DFT results

compound, case, method, remark, result
freestanding (101)-oriented tetragonal ZrO2 (P42/nmc) thin film with a thickness of 6 cation layers, "indexing cell 3.6 × 3.6 × 5.2 Å, 1×2 surface supercell, bare faces, 2 La-for-Zr and 1 O vacancy per 91 Å² cell, centrally placed dopants", LDA on r2SCAN+rVV10 geometries, not checked against measurements; the doped film is only metastable, La solution energy with hexagonal La2O3 as reactant and monoclinic ZrO2 as product 0.211 eV per La; unsigned change in vacuum-level step relative to the undoped film 0.10 eV
antipolar Pbca Hf0.5Zr0.5O2 (001) slab in vacuum (6 cation layers), "indexed on a 10.0 × 5.2 × 5.1 Å cell, Hf and Zr in alternate planes, bare, doped with 1 La for Hf and 1 interstitial H per 53 Å² cell, dopants in the outermost cation layer", r2SCAN+rVV10, not checked against measurements; includes a lasting rearrangement of the host, "E_sol (from H2O and hexagonal La2O3, releasing m-HfO2) -2.514 eV per La; change in vacuum-level discontinuity on dopant incorporation (surface near the dopants minus remote surface) -0.47 eV"
freestanding (-111)-oriented monoclinic HfO2 (P21/c) thin film with a thickness of 6 cation layers, "2×1 cell with bare faces: 2 La substituted for Hf, 1 V_O, 87 Å² cell, dopant layer = 2nd cation layer from the surface", one-shot HSE06 on r2SCAN+rVV10 orbitals and geometries, not checked against measurements, La solution energy with hexagonal La2O3 as reactant and monoclinic HfO2 as product 1.003 eV per La